Calculated properties

HfTiCo4Si2 in #123; r2SCAN; maximum local magnetic moment: 1.18 Bohr magnetons; net magnetization: 0.47 T; absolute DOS spin polarization at E_F: 100 %; ferromagnetic stabilization energy relative to the lowest competing magnetic order: 69 meV per magnetic atom
NiScO2 in #166; r2SCAN+U; theoretical smallest direct band-gap energy E_g,dir: 1.86 eV
LuNiSi2 in #63; PBE; density: 7.65 g/cm³; energy above the lowest-energy combination of other phases: -27 meV per atom; cohesive energy (E_coh): 5.29 eV/atom; electronic density of states at the Fermi level N(E_F): 0.35 per eV per atom
cubic RbClO4; r2SCAN; density: 2.78 g/cm³; energy above the lowest-energy combination of other phases: 71 meV per atom; cohesive energy (E_coh): 2.89 eV/atom; vs measured: RbClO4 (Pnma): density = 3.01 g/cm³
Li2EuYbH6 in #123; r2SCAN; K_0: 52 GPa
CsLiPtSe3 in #12; PBE; density: 5.63 g/cm³; energy above the lowest-energy combination of other phases: 73 meV per atom; cohesive energy (E_coh): 3.39 eV/atom
Au3In in #59; r2SCAN; modulus of rigidity: 13.7 GPa; Young's modulus of elasticity: 39.5 GPa
AgAlSi2S6 in #118; PBE; ΔE_f: -0.68 eV/atom
LaOsIrB2 in #15; r2SCAN; magnetic moment per atom: 0.00 Bohr magnetons per atom
CuHg2Cl6 in Ibam; a learned potential, which relaxed it where DFT didn't; volume V from ML-potential-only geometry optimization: 27.66 Å3/atom; energy of formation from structural optimisation using only a machine-learning force field: -0.724 eV/atom; E_hull (ML potential only, no DFT relaxation): 48 meV per atom
PmMg9Cd6Bi11 in #1; r2SCAN; density: 6.47 g/cm³; energy above the lowest-energy combination of other phases: 49 meV per atom
La2CoMnO6 in #148; r2SCAN+U; maximum local magnetic moment: 2.76 Bohr magnetons
TlGaO2 in #92; r2SCAN; ΔE_f: -1.54 eV/atom
Th3Pt3Bi4 in #160; r2SCAN; cell volume per atom: 30.9 Å3/atom
Rb2Sr2Te2O9 in P-3m1; r2SCAN, harmonic; min ω_opt(Γ) (r2SCAN, < 0 if imaginary): -113 cm-1; highest optical phonon frequency at the Gamma point calculated with r2SCAN without LO/TO splitting: 806 cm-1; lowest phonon frequency at cell-doubling wave vectors from r2SCAN (negative values denote imaginary modes): -114 cm-1; largest imaginary phonon frequency (r2SCAN, given as negative, 0 if none): -114 cm-1; upper limit of the r2SCAN phonon spectrum: 806 cm-1
orthorhombic Sb2Se3; PBE; theoretical smallest direct band-gap energy E_g,dir: 0.81 eV; vs measured: smallest direct gap = 1.17 eV (orthorhombic, 298 K)
AsN3S12Cl4 in #8; r2SCAN+D4; ΔE_f: -0.03 eV/atom
Rb2Y2FeO5 in P1; r2SCAN+U; maximum local magnetic moment: 3.33 Bohr magnetons; net magnetization: 0.00 T; ferromagnetic stabilization energy relative to the lowest competing magnetic order: -53 meV per magnetic atom
Pt4Sn6Sb3Te3 in R3, wavelength: 633, thickness: 10; r2SCAN; CIELAB chroma: 1; solar-weighted absorptance of a planar surface: 48 %; visible light transmittance of a 10 nm thick film: 17 %; width of the hyperbolic energy window: 0.00 eV
Lu2Sc2Zr3O12 in #1; r2SCAN; magnetic moment per atom: 0.00 Bohr magnetons per atom
Pt2InSe3 in #164; r2SCAN; cell volume per atom: 21.7 Å3/atom
CuVO3 in #12; r2SCAN+U; density: 3.96 g/cm³
Ca3AgOsO6 in #167; r2SCAN; ΔE_f: -2.19 eV/atom
InN in F-43m; r2SCAN; magnetic moment per atom: 0.00 Bohr magnetons per atom
Li2Dy3Mg4Ge5 in #166; r2SCAN (remark: 4f moments left out); magnetic moment per atom: 0.00 Bohr magnetons per atom
HgOs3O9 in P6/mmm; r2SCAN; ΔE_f: -1.00 eV/atom
RbTiF4 in #51; r2SCAN+rVV10; theoretical smallest direct band-gap energy E_g,dir: 1.13 eV
Sr2ZnO2I2 in I4/mmm; HSE06; theoretical smallest direct band-gap energy E_g,dir: 4.02 eV
LiBe2FeO4 in #24; r2SCAN+U; density: 3.35 g/cm³; energy above the lowest-energy combination of other phases: 139 meV per atom
Li2AgI3 in #164; DD-RSH-CAM with spin-orbit coupling; theoretical VBM–CBM gap: 4.28 eV
LiCaAlP2 in Cmc21; HSE06; cell volume per atom: 18.9 Å3/atom
SrCaAgZn in F-43m; r2SCAN; ΔE_f: -0.20 eV/atom